First-principles data

At the r2SCAN meta-GGA level, wurtzite AlN with Mg on 12.5% of the cation sites and Zr on 12.5% of the cation sites (stress-free, one quasi-random Al36Mg6Zr6N48 cell, single domain) (remark: not checked against measurements) shows an elastic modulus C11 of 329 GPa, an elastic modulus C12 of 141 GPa, an elastic modulus C13 of 118 GPa, an elastic modulus C33 of 249 GPa and an elastic modulus C44 of 105 GPa.

According to HSE06 hybrid DFT, Si,C-codoped wurtzite AlN with 2.08% of the cation sites occupied by Si and 2.08% of the anion sites by C (zero external stress, random alloy modelled by one Al₄₇SiCN₄₇ SQS, no domain walls) (remark: not checked against measurements) has an elastic modulus C11 of 408 GPa, an elastic modulus C12 of 140 GPa, an elastic modulus C13 of 109 GPa, an elastic modulus C33 of 381 GPa and an elastic modulus C44 of 123 GPa.

At the r2SCAN+rVV10 level, polar orthorhombic (space group No. 29) Hf₀.₅Zr₀.₅O₂ co-substituted with Y (6.25% of cation sites) and Gd (6.25% of cation sites) plus compensating O-site vacancies (3.12% of O sites) (no applied stress, random alloy modelled by one Hf₁₄Zr₁₄Y₂Gd₂O₆₂ SQS, single-domain, axis convention: 1 the longest axis, 3 parallel to P on the fluorite-referenced branch) (remark: not checked against measurements) shows an elastic modulus C11 of 334 GPa, an elastic modulus C22 of 376 GPa, an elastic modulus C33 of 380 GPa, an elastic modulus C23 of 132 GPa, an elastic modulus C13 of 116 GPa and an elastic modulus C12 of 147 GPa.

According to r2SCAN meta-GGA, titanium-doped ZrO₂ in the polar Pca2_1 phase, Ti on 12.5% of cation sites ((001) thin film under 0% epitaxial strain, equal biaxial, one Zr₂₈Ti₄O₆₄ SQS supercell, single-domain, Cartesian 1 along the longest lattice vector of the polar cell, 3 along +P with fluorite as the zero of polarization) (remark: not checked against measurements) has an elastic modulus C11 of 234 GPa, an elastic modulus C22 of 360 GPa, an elastic modulus C33 of 364 GPa, an elastic modulus C23 of 111 GPa, an elastic modulus C13 of 55 GPa and an elastic modulus C12 of 81 GPa.

According to DFT-LDA, polar orthorhombic (Pca21) Hf0.5Zr0.5O2 with Mg on 6.25% of the cation sites and compensating vacancies on 3.12% of the O sites ((001) film at +2% biaxial strain, one quasi-random Hf15Zr15Mg2O62 cell, single domain, axis 1 the long one and 3 along the polarization as counted from fluorite) (remark: not checked against measurements) has an elastic modulus C11 of 304 GPa, an elastic modulus C22 of 360 GPa, an elastic modulus C33 of 358 GPa, an elastic modulus C23 of 119 GPa, an elastic modulus C13 of 100 GPa and an elastic modulus C12 of 104 GPa.

At the r2SCAN meta-GGA level, Mg/Zr co-substituted wurtzite AlN with cation-site fractions of 16.7% Mg and 16.7% Zr ((0001) film, 0% biaxial strain, one Al₃₂Mg₈Zr₈N₄₈ SQS, single-domain) (remark: not checked against measurements) shows an elastic modulus C11 of 305 GPa, an elastic modulus C12 of 137 GPa, an elastic modulus C13 of 119 GPa, an elastic modulus C33 of 234 GPa and an elastic modulus C44 of 98 GPa.

According to DFT-LDA, yttrium-doped Hf₀.₅Zr₀.₅O₂ in the polar Pca2_1 phase, Y on 6.25% of cation sites with compensating V_O on 1.56% of O sites ((001) thin film under -1% epitaxial strain, equal biaxial, one Hf₁₅Zr₁₅Y₂O₆₃ SQS supercell, single-domain, Cartesian 1 along the longest lattice vector of the polar cell, 3 along +P with fluorite as the zero of polarization) (remark: not checked against measurements) has an elastic modulus C11 of 422 GPa, an elastic modulus C22 of 396 GPa, an elastic modulus C33 of 399 GPa, an elastic modulus C23 of 144 GPa, an elastic modulus C13 of 145 GPa and an elastic modulus C12 of 189 GPa.

According to r2SCAN+rVV10, Mg/Si co-substituted wurtzite AlN with cation-site fractions of 8.33% Mg and 8.33% Si ((0001) film, -1% biaxial strain, one Al₄₀Mg₄Si₄N₄₈ SQS, single-domain) (remark: not checked against measurements) has an elastic modulus C11 of 411 GPa, an elastic modulus C12 of 151 GPa, an elastic modulus C13 of 108 GPa, an elastic modulus C33 of 391 GPa and an elastic modulus C44 of 113 GPa.

At the r2SCAN+rVV10 level, wurtzite-structure GaN with 16.7% of its cation sites occupied by In ((0001) film, +3% biaxial strain, one Ga₄₀In₈N₄₈ SQS, single-domain) (remark: not checked against measurements) shows an elastic modulus C11 of 284 GPa, an elastic modulus C12 of 91 GPa, an elastic modulus C13 of 88 GPa, an elastic modulus C33 of 304 GPa and an elastic modulus C44 of 90 GPa.

According to DFT (PBEsol), cation-deficient wurtzite Al₀.₇₅Sc₀.₂₅N with 2.08% of cation sites vacant to compensate Zr on 6.25% of cation sites ((0001) film, -3% biaxial strain, one Al₃₂Sc₁₂Zr₃N₄₈ SQS, single-domain) (remark: not checked against measurements) has an elastic modulus C11 of 306 GPa, an elastic modulus C12 of 170 GPa, an elastic modulus C13 of 131 GPa, an elastic modulus C33 of 244 GPa and an elastic modulus C44 of 77 GPa.

According to HSE06 hybrid DFT, wurtzite Zn0.67Mg0.33O with Y on 12.5% of the cation sites and compensating vacancies on 6.25% of the cation sites (stress-free, one quasi-random Zn23Mg16Y6O48 cell, single domain) (remark: not checked against measurements) has an elastic modulus C11 of 160 GPa, an elastic modulus C12 of 95 GPa, an elastic modulus C13 of 80 GPa, an elastic modulus C33 of 138 GPa and an elastic modulus C44 of 44 GPa.

According to DFT (PBEsol), Zn/Zr co-substituted wurtzite AlN with cation-site fractions of 16.7% Zn and 16.7% Zr ((0001) film, +2% biaxial strain, one Al₃₂Zn₈Zr₈N₄₈ SQS, single-domain) (remark: not checked against measurements) has an elastic modulus C11 of 278 GPa, an elastic modulus C12 of 124 GPa, an elastic modulus C13 of 117 GPa, an elastic modulus C33 of 201 GPa and an elastic modulus C44 of 95 GPa.

According to r2SCAN+rVV10, polar orthorhombic (Pca21) Hf0.5Zr0.5O2 with La on 6.25% of the cation sites, Al on 6.25% of the cation sites and compensating vacancies on 3.12% of the O sites (stress-free, one quasi-random Hf14Zr14La2Al2O62 cell, single domain, axis 1 the long one and 3 along the polarization as counted from fluorite) (remark: not checked against measurements; the polar phase is strongly distorted) has an elastic modulus C11 of 299 GPa, an elastic modulus C22 of 364 GPa, an elastic modulus C33 of 367 GPa, an elastic modulus C23 of 129 GPa, an elastic modulus C13 of 104 GPa and an elastic modulus C12 of 126 GPa.

At the DFT-LDA level, the polar Pca2₁ phase of ZrO₂ doped with N on 3.12% of anion sites and compensated by vacancies on 1.56% of O sites ((001) thin film biaxially strained by 0%, Zr₃₂O₆₁N₂ simulation cell, single-domain state, x_1 along the long axis, x_3 along P measured from fluorite) (remark: not checked against measurements) shows an elastic modulus C11 of 398 GPa, an elastic modulus C22 of 392 GPa, an elastic modulus C33 of 389 GPa, an elastic modulus C23 of 139 GPa, an elastic modulus C13 of 132 GPa and an elastic modulus C12 of 167 GPa.

At the r2SCAN+rVV10 level, wurtzite GaN with Sc on 8.33% of the cation sites ((0001) film at +1% biaxial strain, one quasi-random Ga44Sc4N48 cell, single domain) (remark: not checked against measurements) shows an elastic modulus C11 of 324 GPa, an elastic modulus C12 of 125 GPa, an elastic modulus C13 of 104 GPa, an elastic modulus C33 of 332 GPa and an elastic modulus C44 of 93 GPa.

At the DFT-LDA level, Lu/Nb co-substituted Pca2₁ ZrO₂ (Lu on 6.25% of cation sites, Nb on 6.25% of cation sites) (no applied stress, random alloy modelled by one Zr₂₈Lu₂Nb₂O₆₄ SQS, single-domain, axis convention: 1 the longest axis, 3 parallel to P on the fluorite-referenced branch) (remark: not checked against measurements) shows an elastic modulus C11 of 394 GPa, an elastic modulus C22 of 387 GPa, an elastic modulus C33 of 367 GPa, an elastic modulus C23 of 132 GPa, an elastic modulus C13 of 126 GPa and an elastic modulus C12 of 162 GPa.